We ran LDA on a (100)-oriented tetragonal Cl4 Cs1 H2 Rb1 surface (I422, No. 97) (film thickness 10.7 Å) (remark: doubtful: it includes the strain energy of another functional's geometry) and found that its surface energy is 0.17 J/m².
When a (110)-oriented B1 neptunium monotelluride surface (film thickness 6.5 Å) is calculated with PET-OMat-S (machine-learned potential), the surface energy is 0.77 J/m².
When a (001)-oriented orthorhombic Ge1 Ni1 V1 surface (Pnma, No. 62) (film thickness 10.5 Å) is calculated with LDA (VWN) (remark: doubtful: it includes the strain energy of another functional's geometry), the surface energy is 2.44 J/m².
When the (11-20) surface of In3GaAsSb3 (R3m) (8.9 Å film) is calculated with SevenNet-l3i5 (machine-learned potential), the surface energy is 0.30 J/m².